Simulation summary

[r²SCAN+U] defect pyrochlore RbNiCrF6 in Imma: D_calc = 3.86 g/cm^3, energy above the lowest-energy combination of other phases = -14 meV atom⁻¹
[DFT-r2SCAN] cubic Ba2YOsO6 in Fm-3m: D_calc = 7.36 g/cm^3, energy above the lowest-energy combination of other phases = -105 meV atom⁻¹, cohesive energy = 6.11 eV per atom
[DFT-PBEsol] tetragonal CaCu2O4 in I41/a: D_calc = 5.06 g/cm^3
[r²SCAN+rVV10] orthorhombic TlScThF8 in Amm2: D_calc = 6.12 g/cm^3, energy above the lowest-energy combination of other phases = 64 meV atom⁻¹, cohesive energy = 5.74 eV per atom